With DFT (r2SCAN), we obtain for the Mg_Ga–V_P center in zinc-blende gallium(III) phosphide in F4̄3m, no. 216 (charge -2, atom: Ga with 3 P at 2.43 to 2.52 Å and 1 Mg at 2.87 Å, 2.0 Å from the defect) a ground-state q_Bader(Ga) of 0.15 e and a Δq_Bader(Ga) relative to the pristine bulk of -0.65 e.
Calculations on a surface Ga atom (bonded to 2 As, and to F of the adsorbate; 0.3 Å below the adsorbate-free surface's top heavy atom) beside reacted NF3 (split into FN (on As and Ga) and 2 × F (on Ga)) on clean GaAs(110) (surface coverage 0.74 nm⁻²) with r2SCAN on r2SCAN+rVV10 geometries (remark: other products may be lower) yield a ground-state partial charge on Ga from Bader analysis of 1.03 e and a net Bader charge of the core-ionized gallium atom, core-hole charge included of 1.03 e.
Calculations on a-SiO₂ with one OH per six Si and one extra Ga atom (defect charge +3, energetically preferred site of each cell, arithmetic mean over cells) with DFT (r2SCAN) (remark: the glass is a bond-switching model) yield a q_Bader(Ga) of 2.06 e and a M_tot of 0.0 μB.
Calculations on a Ga atom (in Cl3Ga; bonded to 3 Cl, and to O of the surface; one of 2 alike) of reacted Ga2Cl6 (split into 2 × Cl3Ga (on O)) on surface-hydroxylated (0001) α-Al₂O₃ (areal density of bridging OH = 15.3 nm⁻²) (surface coverage 0.73 nm⁻²) with r2SCAN on r2SCAN+rVV10 geometries (remark: other products may be lower) yield a ground-state partial charge on Ga from Bader analysis of 1.67 e, a net Bader charge of the core-ionized gallium atom, core-hole charge included of 1.98 e and an adsorbate Bader electron gain in the core-hole state (overstates charge transfer) of 0.19.
Calculations on Ga_Sc in ScAl in Pm3̄m, no. 221 with DFT (r2SCAN) yield a Ga Bader charge of -0.96 e, an atomic magnetic moment of gallium of 0 μB, a relaxation volume of -3.3 Å^3, a d_min(Ga-Al) of 2.76 Å and a d_min(Ga-Sc) of 3.12 Å.
With r2SCAN on r2SCAN+rVV10 geometries, we obtain for a surface Ga atom (bonded to 3 O, and to N of the adsorbate; 0.1 Å below the adsorbate-free surface's top heavy atom) beside intact adsorbed aniline on bare β-Ga2O3(010) (coverage 0.73 per nm²) (remark: the surface is metastable, as it has a lower form) a ground-state partial charge on Ga from Bader analysis of 1.84 e and a net Bader charge of the core-ionized gallium atom, core-hole charge included of 2.23 e.
Calculations on interstitial Rh in wurtzite GaN in P63mc (charge -1, atom: Ga with 4 N at 1.93 to 2.01 Å and 1 Rh at 2.49 Å, 2.5 Å from the defect) with DFT (r2SCAN) yield a ground-state q_Bader(Ga) of 1.59 e and a Δq_Bader(Ga) relative to the pristine bulk of -0.02 e.
Calculations on vacancy-assisted Ga migration in purple gold (AuAl₂) in Fm3̄m, no. 225 (occupying the Al lattice site, associated with a missing Al atom) with DFT (r2SCAN) yield a net atomic charge of Ga from Bader analysis, lowest-energy state of 0.45 e, a Ga magnetic moment in the lowest-energy configuration of 0 μB, a ΔV_rel (ground state) of -2.2 Å^3, a shortest Ga-Au distance in the lowest-energy state of 2.62 Å and a shortest Ga-Al distance in the lowest-energy state of 3.00 Å.